{"compound": "reaction Ni(iPr-dad)2(g) + 4 SiH2I2(g) → NiSi2(s) + iPr-dad(g) + 2 SiI4(g) + CH3CHCH2(g) + CH2CCH2(g) + 2 HCN(g) + 6 H2(g)", "system": "iPr-dad: 1,4-diisopropyl-1,4-diazabutadiene", "method": "ωB97M(2) with measured sublimation enthalpies and rev-vdW-DF2's formation energy of the solid", "remark": "the same calculation in ωB97M-V missed its lab check", "heat of reaction at 298 K (ΔH) [eV]": 3.98}
{"compound": "reaction Ru(CH2CHCHCH2)(PhEt)(g) + 12 O2(g) → Ru(s) + 12 CO2(g) + 8 H2(g)", "system": "PhEt: ethylbenzene", "method": "CCSD(T) with measured sublimation enthalpies", "heat of reaction at 298 K (ΔH) [eV]": -51.19}